formula & symmetry & case & theory & remark & result \\
\hline
Cu2ZnSiS2Se2 & No. 42 & biaxially strained by -1% in the (001) plane & DFT (PBEsol) & - & minimum optical phonon frequency ω_min at the Γ point (imaginary modes negative) 68.92 cm-1 \\
YTlSnI6 & P312 & - & DFT (PBEsol) & - & minimum optical phonon frequency ω_min at the Γ point (imaginary modes negative) 10.21 cm-1; average electronic part of the relative permittivity 5.486; polarization-averaged long-wavelength refractive index 2.342; birefringence n∥ − n⊥ relative to the optic axis -0.139 \\
LiHg2BSe4 & No. 82 & biaxially strained by +1.5% in the (001) plane & HSE06 hybrid DFT & - & minimum optical phonon frequency ω_min at the Γ point (imaginary modes negative) 32.41 cm-1 \\
Zr3Zn & Pm-3n & - & DFT (PBEsol) & - & minimum optical phonon frequency ω_min at the Γ point (imaginary modes negative) 107.3 cm-1; λe-ph 0.582; mean free path of electrons at 300 K 5.553 nm \\
SrCuSeF & No. 129 & -2% uniaxial strain parallel to [110] & HISS & - & minimum optical phonon frequency ω_min at the Γ point (imaginary modes negative) 65.48 cm-1 \\
InAsO4 & No. 63 & - & DFT (PBEsol) & - & minimum optical phonon frequency ω_min at the Γ point (imaginary modes negative) 85.32 cm-1; average electronic part of the relative permittivity 3.795; directionally averaged lattice thermal conductivity κL at 300 K 8.751 W/mK; direction-averaged lattice contribution to the thermal conductivity at 300 K with every element isotopically pure 8.758 W/mK; polarization-averaged long-wavelength refractive index 1.948 \\
BeHgMgTe3 & No. 44 & - & HSE06 hybrid DFT & - & minimum optical phonon frequency ω_min at the Γ point (imaginary modes negative) 30.72 cm-1 \\
YAlWO6 & No. 149 & - & r2SCAN meta-GGA & - & minimum optical phonon frequency ω_min at the Γ point (imaginary modes negative) 126.5 cm-1; directionally averaged lattice thermal conductivity κL at 300 K 7.006 W/mK; 300 K lattice thermal conductivity (LTC) transverse to the c axis 7.409 W/mK; c-axis component of the lattice thermal conductivity tensor at 300 K 6.200 W/mK; direction-averaged lattice contribution to the thermal conductivity at 300 K with every element isotopically pure 7.022 W/mK \\
PtS & No. 84 & biaxially strained by +0.75% in the (001) plane & r2SCAN meta-GGA & - & minimum optical phonon frequency ω_min at the Γ point (imaginary modes negative) 78.32 cm-1 \\
MgZnSn2As4 & Pc & - & PET-OMat-S (machine-learned potential) & - & minimum optical phonon frequency ω_min at the Γ point (imaginary modes negative) 43.21 cm-1 \\
AcLuS3 & No. 63 & - & HSE06 hybrid DFT & - & minimum optical phonon frequency ω_min at the Γ point (imaginary modes negative) 52.75 cm-1 \\
Sr2In2O2Te3 & No. 12 & - & r2SCAN meta-GGA & - & minimum optical phonon frequency ω_min at the Γ point (imaginary modes negative) 34.55 cm-1 \\
HfSn4S6Se4 & P3m1 & -1.5% biaxial strain in the (0001) plane & r2SCAN+D3(BJ) & - & minimum optical phonon frequency ω_min at the Γ point (imaginary modes negative) 12.68 cm-1 \\
Mn2AlB2 MAB phase & No. 65 & - & r2SCAN meta-GGA & - & minimum optical phonon frequency ω_min at the Γ point (imaginary modes negative) 218.7 cm-1 \\
spinel CdIn2O4 & - & +1% axial strain along [001] at fixed cross-section & r2SCAN meta-GGA & - & minimum optical phonon frequency ω_min at the Γ point (imaginary modes negative) 86.86 cm-1 \\
Nb7Au & No. 123 & under an applied pressure of 16 GPa & HSE06 hybrid DFT & - & minimum optical phonon frequency ω_min at the Γ point (imaginary modes negative) 106.4 cm-1 \\
BSe & No. 166 & - & PET-OMAD-S+D3(BJ) (machine-learned potential) & - & minimum optical phonon frequency ω_min at the Γ point (imaginary modes negative) 122.1 cm-1 \\
Pb2CdSn2S5 & No. 166 & - & r2SCAN meta-GGA & - & minimum optical phonon frequency ω_min at the Γ point (imaginary modes negative) 22.10 cm-1 \\
Zn2LaS3 & No. 164 & - & PET-OMat-S (machine-learned potential) & doubtful: it relaxed to a cell whose proportions differ from the given one's by over 8% & minimum optical phonon frequency ω_min at the Γ point (imaginary modes negative) -39.76 cm-1 \\
CsZnSb & No. 194 & - & DFT (PBEsol) & - & minimum optical phonon frequency ω_min at the Γ point (imaginary modes negative) 35.07 cm-1; directionally averaged lattice thermal conductivity κL at 300 K 1.931 W/mK; 300 K lattice thermal conductivity (LTC) transverse to the c axis 2.394 W/mK; direction-averaged lattice contribution to the thermal conductivity at 300 K with every element isotopically pure 1.962 W/mK \\
Sr2PtAl & No. 160 & -1% uniaxial strain parallel to [11-20] & DFT (PBEsol) & - & minimum optical phonon frequency ω_min at the Γ point (imaginary modes negative) 68.95 cm-1 \\
Ag2CdGeSe2S2 & No. 1 & - & MACE-MPA-0 (machine-learned potential) & - & minimum optical phonon frequency ω_min at the Γ point (imaginary modes negative) 27.59 cm-1 \\
MgAl2TiO6 & R3 & - & r2SCAN meta-GGA & - & minimum optical phonon frequency ω_min at the Γ point (imaginary modes negative) 248.9 cm-1 \\
Zr2TaC3 & No. 164 & - & r2SCAN meta-GGA & - & minimum optical phonon frequency ω_min at the Γ point (imaginary modes negative) 107.6 cm-1 \\